Computed values

Crystal; Symmetry; Theory; Result
Sr2Rh4Sb3As; P-4m2; r²SCAN; "mean Sr Bader volume 18.4 Å³; mean Rh Bader volume 21.5 Å³; mean Sb Bader volume 23.6 Å³; mean As Bader volume 20.4 Å³"
BiAuSeS; R3m, rhombohedral; r2SCAN+rVV10; "mean Bi Bader volume 23.2 Å³; mean Au Bader volume 36.2 Å³; mean Se Bader volume 31.7 Å³; mean S Bader volume 28.0 Å³"
La(TeO3)Cl; Pnma; r²SCAN; "mean La Bader volume 19.3 Å³; mean Te Bader volume 22.3 Å³; mean Cl Bader volume 36.7 Å³; mean O Bader volume 18.1 Å³"
zinc molybdenum oxide; P2₁/c, monoclinic; r²SCAN; "mean Zn Bader volume 9.8 Å³; mean Mo Bader volume 10.6 Å³; mean O Bader volume 15.8 Å³"
C₁₃H₁₃NO₂; P2₁, monoclinic; r2SCAN+rVV10; "mean C Bader volume 10.2 Å³; mean H Bader volume 6.0 Å³; mean O Bader volume 14.3 Å³; mean N Bader volume 16.8 Å³"
LiGdSe2; R-3m; r²SCAN; "mean Li Bader volume 4.2 Å³; mean Gd Bader volume 17.2 Å³; mean Se Bader volume 36.8 Å³"
CaAu8Zn4; I4/mmm; r²SCAN; "mean Ca Bader volume 13.2 Å³; mean Au Bader volume 20.9 Å³; mean Zn Bader volume 11.6 Å³"
Zr₅Cu₄Al; P4/mmm, tetragonal; r²SCAN; "mean Zr Bader volume 16.2 Å³; mean Cu Bader volume 18.6 Å³; mean Al Bader volume 21.7 Å³"